Simulation summary

Cs₂Te₃ (Immm), Sb atom occupying a Te lattice site (4-fold site), 1-in-21 replacement | DFT (LDA) (remark: doubtful: it includes the strain energy of another functional's geometry) | substitution energy 1.42 eV
GaCo₄Y₄(010) slab (C2/m), 4.0 Å thin film | DFT-HSE06 | work function Φ 3.09 eV
monoclinic vanadium ditelluride | HSE03 | magnetization M 0.57 Bohr magnetons per atom
Ga₃CoTi₂(10-10) slab (P6₃/mmc), 13.0 Å thin film | DFT-r2SCAN | D(E) averaged from about 0.2 eV below to about 0.2 eV above EF 0.519 states/eV per atom | spin polarisation near the Fermi level 6.48 % | max. atomic spin moment ms 1.083 Bohr magnetons
Mo₄W₂TaTi₂(100) slab (C2/m), 12.7 Å thin film | DFT-HSE06 | work function Φ 4.23 eV
Ga₅IrSc₃(10-10) slab (P-62m), 5.7 Å thin film | DFT-r2SCAN | average nearest-neighbour interatomic distance 2.618 Å | film thickness measured between the outermost atomic centers 4.527 Å | smallest interatomic separation 2.567 Å
UNi4Pt (R3m) | MACE-MPA-0 (machine-learned potential) | K0 175 GPa
YCo3Cu2 (P6/mmm), Fe substituting for Co, 1 in 18 | DFT-PBEsol | D(E) averaged from about 0.4 eV below to about 0.4 eV above EF 0.901 states/eV per atom | spin polarisation near the Fermi level -49.33 % | total spin magnetic moment of the cell 22.32 Bohr magnetons | max. atomic spin moment ms 2.326 Bohr magnetons
Heusler AlNi₂Hf | DFT-PBEsol | D(E) averaged from about 0.2 eV below to about 0.2 eV above EF 0.709 states/eV per atom | average vF 3.821 10⁵ m/s
ordered In₀.₅Ga₀.₅As (R-3m), Si atom occupying a Ga lattice site, 1-in-7 replacement | DFT-r2SCAN | substitution energy 0.37 eV
Ti4NbGa3 (I4/mcm), (101) surface, 11.2 Å film | DFT-PBEsol | work function Φ 3.94 eV
ThSi2-type YSi2 (I41/amd), Ta substituting for Y, 25% Ta | DFT-r2SCAN | D(E) averaged from about 0.4 eV below to about 0.4 eV above EF 0.346 states/eV per atom
SbSeO (C2), free-standing 2D crystal, 2L | DFT-PBEsol | electron affinity χ 3.62 eV
ScMgS₂ (R-3m), neutral S self-interstitial, calculated in a cell of 28 atoms | DFT-HSE06 | D(E) averaged from about 0.4 eV below to about 0.4 eV above EF 0.249 states/eV per atom
SnZrS₄ (C2/c) | HSE06+D3 | electron effective mass m* 0.62 mₑ
ZrSSe (Pmn2₁), Te atom occupying a S lattice site (site 2 of 2), dopant: Te, 25% | HSE06+D3(BJ) | calculated HOMO-LUMO energy gap ΔEHL 0.155 eV